Computed values

formula	symmetry	system	theory	remark	result
InGaZnO₄ (amorphous, low density, 5.53 g/cm³)	-	O atom (neighbours Zn at 1.98 Å (which has 4 O), Zn at 2.04 Å (3 O), In at 2.13 Å (4 O), In at 2.28 Å (5 O); 3.39 Å from the defect) at an O vacancy (charge +1; the missing O was bonded to 1 Ga and 2 Zn; nearest metals Ga at 1.6 Å, Zn at 1.9 Å, Ga at 3.0 Å, Zn at 3.2 Å and Ga at 3.7 Å)	LAK on r²SCAN geometries	a learned potential made the glass; this form is never the stable one in HSE06	local s spin magnetization inside the PAW sphere 0.006 electrons; p-electron spin moment of the atom within its PAW sphere 0.053 electrons
aqueous cleavage of the Ga-O bond of Ga(OH)2(H2O)-OSn(OH)3 (a cluster model of an oxide of In, Ga, Zn or Sn, such as IGZO or ITO) by HF with H3O⁺	-	with 3 extra waters treated explicitly, 1 mol L⁻¹ preassembled etchant, metal first coordinates the incoming group	PBE0-D3(BJ)/SMD//B3LYP-D4	this method missed its lab check; includes the metal's uptake of water; the metal may hold too few waters; forms with a further bridge, which can be much lower, were left out	ΔG_RC relative to isolated reactants (T = 25 °C) -53.2 kJ mol⁻¹; Gibbs energy of activation for TS1 measured from the separated reactants (Ga-F formation and H transfer, 25 °C) -35.9 kJ mol⁻¹; G_rel of the intermediate after coordination of a new non-water ligand to the metal and before bond cleavage (25 °C, reference: separated reactants) -77.3 kJ mol⁻¹; free energy of the second transition state (Ga–O bond breaking) relative to the isolated reactants at 25 °C -51.6 kJ mol⁻¹; ΔG of the product complex vs. separated reactants (25 °C) -71.7 kJ mol⁻¹
dried amorphous SiO2, with strained, exposed Si and 1.4 free OH per nm²	-	surface Si atom (bonded to 5 O; 2.0 Å below the adsorbate-free surface's top heavy atom) beside intact adsorbed BF3, coverage 0.69 per nm²	r²SCAN ΔSCF on r²SCAN+rVV10 geometries	its lab check passed, but had no case like this; one small patch, and a learned potential made the glass; the surface is metastable, as it has a lower form; at best metastable, as a reacted form is lower	binding energy E_b of the silicon 2p3/2 level with respect to the vacuum level of the surface without adsorbates (calibrated to one measured line) 109.77 eV; Si 2p3/2 BE shift from the substrate signal 0.96 eV; Si 2p3/2 initial-state shift vs. the substrate line 1.17 eV; relaxation contribution to the Si 2p3/2 chemical shift with respect to the substrate peak -0.21 eV
amorphous HfO2 with 6.7 OH per nm²	-	reaction HfCl4 → HfCl3* + Cl* at a full inhibitor layer of (dimethylamino)trimethylsilane (bound by SiMe3(NMe2) + H* → SiC3H9* + C2H7N; 2.5 per nm²), 1.19 nm² cell, gas at 10 Pa	transition-state theory on r²SCAN+rVV10	not checked against measurements; a higher saddle may lie on the way; from a constrained structure, not a true saddle; one patch of a glass that a learned potential made; the product can fall back, so it assumes a further step that takes 1 s; with estimated vibrations	log10(r_net / s⁻¹) per site at 150 °C, competing reactions neglected 2.4; log10(r_net / s⁻¹) per site at 250 °C, competing reactions neglected -0.2; log10(r_net / s⁻¹) per site at 350 °C, competing reactions neglected -2.3
aqueous [Ta(C4H2O4)(OH)3(H2O)]	-	octahedral, singlet, ligand bound by 2 carboxyl O; ligand, in any protonation state: maleate	B3LYP-D4/C-PCM with no outer waters	-	harmonic wavenumber of the highest-frequency mode 3820 cm^-1
3C-SiC	-	phosphorus interstitial, q = +5, defect density 1×10²⁰ cm⁻³, without phonon-carrier scattering	HSE06 (partly with r²SCAN force constants) + T-matrix and Boltzmann transport	the same calculation in r2SCAN missed its lab check on dopants that give free carriers; the defect's scattering is probably a little low	⟨τ_ph-def⁻¹⟩ at 2 THz (IFC perturbation only) 0.12 ns⁻¹; ⟨τ_ph-def⁻¹⟩ at 3 THz (IFC perturbation only) 0.74 ns⁻¹; ⟨τ_ph-def⁻¹⟩ at 4 THz (IFC perturbation only) 2.8 ns⁻¹; ⟨τ_ph-def⁻¹⟩ at 6 THz (IFC perturbation only) 24 ns⁻¹; ⟨τ_ph-def⁻¹⟩ at 8 THz (IFC perturbation only) 170 ns⁻¹; ⟨τ_ph-def⁻¹⟩ at 12 THz (IFC perturbation only) 250 ns⁻¹
beta-Si3N4	P63/m	La on Si's site, charge -1, La relaxed off the site, like an interstitial beside a vacancy, no free-carrier scattering, averaged over directions	PBEsol (partly with r²SCAN force constants) + T-matrix and Boltzmann transport	the same calculation in r2SCAN missed its lab check on dopants that give free carriers; the defect's scattering is probably a little low; rough, as it's largely extrapolated to long waves; this method makes the pure crystal's conductivity far too high	phonon heat conductivity for 1 × 10²¹ defects per cubic centimeter at 300 K 14.0 W/mK
zincblende AlN with 6.25% Ge and 2.08% charge-compensating vacancies on the cation sublattice	-	zero stress, one Al₄₄Ge₃N₄₈ special quasirandom structure (SQS)	HSE06 on r²SCAN+rVV10 geometries	this method missed its lab check	calculated bandgap energy (counting any defect levels) 2.86 eV
gaseous c-C4F8O⁺	-	doublet, cation of: octafluorotetrahydrofuran	ωB97X-D3(BJ)	-	algebraically smallest Hirshfeld charge of an individual fluorine atom -0.02 e; maximum F partial atomic charge (Hirshfeld) 0.05 e; algebraically smallest Hirshfeld charge of an individual carbon atom 0.17 e; maximum C partial atomic charge (Hirshfeld) 0.32 e; Hirshfeld atomic charge of O -0.07 e; least positive Hirshfeld spin population of any fluorine atom 0.00
reaction Ni(dmap)2* → Ni(dmap)* + dmap* on Ni(111)	-	dmap: 1-dimethylamino-2-propoxide	harmonic transition-state theory on RPBE//rev-vdW-DF2	DFT didn't follow the whole path	log10 of the reverse rate constant in s⁻¹ at 300 °C, per site at unit coverages 1.3; log10 of the reactive sticking coefficient at 300 °C -14.0
non-crystalline SiCN hydrogenated to 39 at.% H (cell formula Si₃₆N₂₂C₂₈H₅₄)	-	reaction Si-H + HCl → Si-Cl + H2 of one molecule with one Si-H bond, for cleavage of one typical Si–H bond of length 1.5 Å, Si center bound to 1 H, 1 N and 2 C, departing H bound to 1 Si	r²SCAN on r²SCAN+rVV10 geometries	not checked against measurements; the glass is a bond-switching model	insertion energy of the intact molecule from the gas phase to a site beside the bond in the empty glass -0.23 eV
elementary step CH₃C(C)CH* + * → CH₃C(C)C* + H* on Ir(111)	-	-	harmonic transition-state theory on RPBE//rev-vdW-DF2	-	log10 of the forward rate coefficient in s⁻¹ at 200 °C 4.6; log10 of the forward rate coefficient in s⁻¹ at 300 °C 6.1; log10 of the forward rate coefficient in s⁻¹ at 400 °C 7.1; log10 of the reverse rate constant in s⁻¹ at 300 °C, per site at unit coverages 8.4
silver subfluoride (Ag2F)	P-3m1	r2SCAN structure	HSE06 + Boltzmann transport with a constant relaxation time	the same calculation in r2SCAN missed its lab check on Hall coefficients for a constant mean free path; so anisotropic that a polycrystal's value can lie far from the mean	low-field ordinary Hall constant at 295 K for a field applied along the a direction (positive if hole-like) -5.31 ×10⁻¹⁰ m³/C; ordinary part of the weak-field Hall coefficient at 295 K for H//c (R_H < 0 if electron-like) -2.79 ×10⁻¹⁰ m³/C; low-field ordinary Hall constant at 295 K, averaged over field directions (positive if hole-like) -4.47 ×10⁻¹⁰ m³/C
aqueous equilibrium [Pb(H2O)6]²⁺ + C2H4O7P2⁴⁻ ⇌ [Pb(C2H4O7P2)(H2O)]²⁻ + 5 H2O	-	ligand, in any protonation state: 1-hydroxyethane-1,1-diphosphonate	r²SCAN-D4/SMD//B3LYP-D4 with no outer waters	the same calculation in ωB97M-V/SMD missed its lab check; the method's mean absolute error on like measurements is 8.8 log units	log10 of the complex formation constant at 25 °C 33.5
parallel bilayer of MgCl2 on H-MoTe2 sliding from AbA BcA to AbA CaB stacking	-	site letters run upward, cations lowercase and anions uppercase, layers constrained to equal in-plane lattice constants	optB86b-vdW	not checked against measurements	in-plane lattice parameter a 3.553 Å; change in electrostatic potential difference across the slab (vacuum above minus vacuum below) 0.1 mV; half the magnitude of the change in 2D out-of-plane polarization on switching 0.000 pC/m
the gas-phase reaction Al(NEt2)3 → Al(NHEt)(NEt2)2 + C2H4	-	-	PBE0-D3(BJ)	not checked against measurements	ΔH_rxn at 298 K 82.5 kJ mol⁻¹; ΔS of reaction at T = 298 K and p = 1 bar 185 J/(mol K)